Simulation summary

cubic LiCu₂Al (Fm3̄m) by DFT-PBEsol -> elastic stiffness constant C44 86.55 GPa, isotropic Poisson ratio (VRH) 0.292
tetragonal Ta₃Ru₂Al (P4/mmm) by PET-OMat-S (machine-learned potential) -> elastic stiffness constant C44 90.72 GPa, isotropic Poisson ratio (VRH) 0.314, longitudinal wave speed c_L in a polycrystal 4.769 km s⁻¹, transverse wave speed c_T in a polycrystalline solid 2.485 km s⁻¹, Debye temperature (elastic) 325.6 K
AlB2-type VB₂, at 5 GPa by PET-OMAD-S (machine-learned potential) -> elastic stiffness constant C44 243.0 GPa, isotropic Poisson ratio (VRH) 0.169, longitudinal wave speed c_L in a polycrystal 10.64 km s⁻¹, transverse wave speed c_T in a polycrystalline solid 6.717 km s⁻¹, Debye temperature (elastic) 1123 K [observed: VB2 (P6/mmm) at ambient pressure: Debye temperature 810 K (calorimetric, low temperature, acoustic modes only convention, low-temperature heat capacity)]
tetragonal TiCuAl₂ (P4/mmm) by PET-MAD-S 1.6 (machine-learned potential) -> elastic stiffness constant C44 113.1 GPa, isotropic Poisson ratio (VRH) 0.256, longitudinal wave speed c_L in a polycrystal 6.636 km s⁻¹, transverse wave speed c_T in a polycrystalline solid 3.801 km s⁻¹, Debye temperature (elastic) 517.0 K